DFT results

formula, space group, system, theory, remark, result, expt.
Mo3Ni2O8, #186, "neutral missing Mo atom, 26-atom cell, from the pure elements", r2SCAN, -, defect formation enthalpy ΔHf 4.6 eV, -
MnCoS2, P-4m2, "sheet, 2 layers", LDA, -, work function φ 5.1 eV, -
MgO, #186, "(11-20) surface, 8.1 Å film", HISS, -, valence band maximum below the vacuum level 7.1 eV, MgO (Fm-3m): ionisation energy = 6.7 eV (MIES)
In2F3, #12, -, PBEsol, without LO-TO splitting, top zone-centre optical mode 376 cm-1, -
La2OS2, Cmc21, "(010) surface, 7.6 Å film", HSE06, -, theoretical E_gap 3.0 eV, -
B1 CrN, -, "Hf substituting for Cr, 25% Hf", r2SCAN, not the ground state, density of electronic states g(E) within roughly 0.4 eV on either side of the Fermi level 0.204 states/eV per atom; spin polarization around the Fermi energy 13.87 %; net spin magnetization integrated over the cell 8.729 Bohr magnetons; highest spin magnetic moment among all atomic sites 2.647 Bohr magnetons, -
MoVAs4, #8, "(010) surface, 4.9 Å film", r2SCAN+SOC, -, work function φ 4.6 eV, -
BiZn2SbO6, #148, "neutral Zn antisite on the Sb site, 40-atom cell", HSE06, -, theoretical maximum gap around the Fermi energy 2.395 eV; theoretical ε(lowest unoccupied) − ε(highest occupied) 0.000 eV, -
Ga4InTe7, #31, "neutral missing Te atom (site 3 of 4), 24-atom cell", r2SCAN, doubtful, theoretical ε(lowest unoccupied) − ε(highest occupied) 0.179 eV, -
Ga4In4As5Sb3, #38, -, MACE-MPA-0 (machine-learned potential), -, shear modulus (VRH average) 22.60 GPa; Hill-averaged Young's modulus 58.82 GPa; Poisson's ratio (Voigt–Reuss–Hill average) 0.301; empirical Vickers hardness estimate 3.412 GPa, -
ScHfP2, I41/amd, -, r2SCAN, -, volume 18 Å³ per atom, -
RuMo4Nb5, #123, "(110) surface, 6.8 Å film", HSE06, -, density of electronic states g(E) within roughly 0.2 eV on either side of the Fermi level 0.828 states/eV per atom, -
ZnHgMgS3, #44, "(010) surface, 4.0 Å film", HSE06, -, surface energy per unit area 0.3 J m-2, -
ordered CaGa1.5Al0.5, #8, -, r2SCAN+D3(BJ), -, E_f -0.5 eV per atom, -
Co6Cu, C2/m, "Ga substituting for Co (next to 10 Co and 2 Cu), 1 in 30", PBEsol, -, cell length a 8.186 Å; b 2.462 Å; length of lattice vector c 7.399 Å; average distance from the dopant site to its 12 nearest neighbors 2.502 Å; lattice volume change on a per-atom basis 0.549 %, -
PtSeTe, P3m1, "neutral Te-on-Pt antisite (site 5 of 5), 45-atom cell", HSE06+D3(BJ), -, density of electronic states g(E) within roughly 0.4 eV on either side of the Fermi level 0.264 states/eV per atom, -